Calculated properties

copper silver selenide (Cmcm) by DFT-HSE06 -> calculated smallest direct gap 0.69 eV
As2 Pt1 Rb2 (Cmcm) by DFT-PBE -> calculated smallest direct gap 0.43 eV
H9 Mn2 Na3 Os1 (R32) by r2SCAN+rVV10 -> calculated smallest direct gap 1.85 eV
Be4 Mg1 N4 Zn1 (R3̄m) by DFT-PBE -> calculated smallest direct gap 2.15 eV
Au1 Cs3 Ge2 Pb2 (Pmmn) by DFT-HSE06 -> calculated smallest direct gap 1.12 eV
K2 P2 Rb2 Zn1 (R3̄m) by LAK -> calculated smallest direct gap 1.29 eV
NaCrW2O8 (P2/c) by r2SCAN+U -> calculated smallest direct gap 2.43 eV
Cd1 O3 Po1 (P2₁3) by DFT-HSE06 -> calculated smallest direct gap 3.80 eV
CsSrBi (P63/mmc) by DFT-HSE06 -> calculated smallest direct gap 0.76 eV
Rb3DyF6 (Fm-3m) by DFT-HSE06 (remark: 4f levels left out) -> calculated smallest direct gap 7.80 eV
FeTaO4 (P21/c) by DFT-HSE06 -> calculated smallest direct gap 3.73 eV
Li3As (Fm-3m) by r2SCANh -> calculated smallest direct gap 3.58 eV, ρ 2.80 g/cm^3, energy above the convex hull of competing phases 30 meV per atom [observed: Li3As (Na3As type, P63/mmc): density 2.42 g/cm³]
Ag2 I3 K1 (P2₁/m) by HSEsol -> calculated smallest direct gap 3.29 eV, ρ 4.49 g/cm^3, energy above the convex hull of competing phases 23 meV per atom
La1 Sc1 Se3 (Cmcm) by r2SCANh -> calculated smallest direct gap 1.57 eV, ρ 5.53 g/cm^3
kesterite Ag2ZnGeS4 (I-4) by DFT-HSE06 -> calculated smallest direct gap 2.16 eV [observed: Ag2ZnGeS4 (tetragonal, I-42m): band gap 2.5 eV]
Gd2 O7 Os1 (P1̄) by DFT-r2SCAN -> calculated smallest direct gap 1.34 eV